Computed values

## tantalum molybdenum tungsten nitride Ta4MoW3N4 in I4mm
r2SCAN-L results
remark: doubtful: it includes the strain energy of another functional's geometry
energy of mixing from TaMoN and TaWN in the P4/nmm structure: -0.631 meV/atom